Calculated properties

compound; symmetry; system; theory; remark; result
cubic GaP; -; Pd incorporated on the Ga sublattice (Pd_Ga), total spin moment of 3 μB in the 0 charge state and 2 μB in the -1 charge state; HISS; "the spin is unsure; such values missed their lab check"; "emission FWHM at 0 K for electron capture in charge state 0 0.13 eV; emission linewidth at 0 K for hole capture by the -1 charge state 0.15 eV"
zinc-blende GaAs; -; N interstitial (N_i), M_tot = 0 μ_B at q = +1, M_tot = 1 μ_B at q = 0, metastable state at q = +1; DD-r²SCAN; "one charge would lose its carrier to a band; such values missed their lab check"; emission FWHM at 0 K for electron capture in charge state +1 0.11 eV
c-Si; -; Pt-O pair (Pt_Si–O_i), total spin moment of 0 μB in the 0 charge state and 1 μB in the -1 charge state; HSE06 hybrid DFT; such values missed their lab check; emission linewidth at 0 K for hole capture by the -1 charge state 0.12 eV
3C-SiC; F-43m; Cu on Si's site, net spin 2 μB at charge +1 and 3 μB at charge 0; DD-r²SCAN; "the spin is unsure; such values missed their lab check"; emission FWHM at 0 K for electron capture in charge state +1 0.31 eV
zinc-blende GaSb; F-43m; vacancy of Ga, net spin 2 μB at charge -1 and 1 μB at charge -2; HSE06 hybrid DFT; "the spin is unsure; such values missed their lab check"; "emission FWHM at 0 K for electron capture in charge state -1 0.07 eV; emission linewidth at 0 K for hole capture by the -2 charge state 0.05 eV"
rutile SnO2; P42/mnm, #136; Si incorporated on the Sn sublattice (Si_Sn), total spin moment of 1 μB in the +1 charge state and 0 μB in the 0 charge state; HISS; such values missed their lab check; emission FWHM at 0 K for electron capture in charge state +1 0.53 eV
monoclinic ZrO2; P21/c, #14; Pt incorporated on the Zr sublattice (Pt_Zr), total spin moment of 0 μB in the -2 charge state and 1 μB in the -3 charge state; HISS; "one charge is never the lowest (negative U); the host also self-traps holes; such values missed their lab check"; emission linewidth at 0 K for hole capture by the -3 charge state 0.68 eV
ferroelectric orthorhombic HfO2; -; Si incorporated on the Hf sublattice (Si_Hf), total spin moment of 1 μB in the -1 charge state and 0 μB in the -2 charge state; DD-r²SCAN; such values missed their lab check; emission linewidth at 0 K for hole capture by the -2 charge state 0.62 eV
theta-Al2O3; C2/m; vacancy of O, on the O site with 3 Al neighbours at a mean 1.79 Å, net spin 1 μB at charge +1 and 0 μB at charge 0, in a metastable form at charge +1; HISS; "one charge is never the lowest (negative U); such values missed their lab check"; "emission FWHM at 0 K for electron capture in charge state +1 0.75 eV; emission linewidth at 0 K for hole capture by the 0 charge state 0.74 eV"
rutile TiO2; P42/mnm, #136; Os incorporated on the Ti sublattice (Os_Ti), total spin moment of 2 μB in the +2 charge state and 3 μB in the +1 charge state; DD-r²SCAN; "depends on the cell's size; such values missed their lab check"; emission FWHM at 0 K for electron capture in charge state +2 0.53 eV
hexagonal La2O3; P-3m1, #164; Ge incorporated on the La sublattice (Ge_La), total spin moment of 1 μB in the -2 charge state and 0 μB in the -3 charge state; r2SCAN meta-GGA; "one charge is never the lowest (negative U); it has rearranged away from the named sites; the host also self-traps holes; such values missed their lab check"; emission linewidth at 0 K for hole capture by the -3 charge state 0.40 eV
diamond-cubic Ge; -; As-C pair (As_Ge–C_Ge), total spin moment of 1 μB in the 0 charge state and 0 μB in the -1 charge state; DD-r²SCAN; "the pair isn't bound at some charges; such values missed their lab check"; emission linewidth at 0 K for hole capture by the -1 charge state 0.13 eV
ordered Hf0.5Zr0.5O2; Pc, #7; Sc-H pair (Sc_Hf–H_i), total spin moment of 0 μB in the 0 charge state and 1 μB in the -1 charge state; r2SCAN meta-GGA; "one charge is never the lowest (negative U); one charge would lose its carrier to a band; the host also self-traps holes; such values missed their lab check"; emission linewidth at 0 K for hole capture by the -1 charge state 0.63 eV
wurtzite ZnO; P63mc; In on Zn's site next to interstitial H, net spin 1 μB at charge +1 and 0 μB at charge 0, in a metastable form at charge 0; HSE06 hybrid DFT; "one charge is never the lowest (negative U); the pair isn't bound at some charges; such values missed their lab check"; emission linewidth at 0 K for hole capture by the 0 charge state 0.40 eV
w-AlN; -; P incorporated on the N sublattice (P_N), total spin moment of 1 μB in the +3 charge state and 0 μB in the +2 charge state; HSE06 hybrid DFT; "the same atoms are lower as another defect; such values missed their lab check"; emission FWHM at 0 K for electron capture in charge state +3 0.58 eV
fluorite CeO2; -; O vacancy defect (Vac_O), total spin moment of 0 μB in the +2 charge state and 1 μB in the +1 charge state; r2SCAN meta-GGA; "depends on the cell's size; such values missed their lab check"; emission linewidth at 0 K for hole capture by the +1 charge state 0.27 eV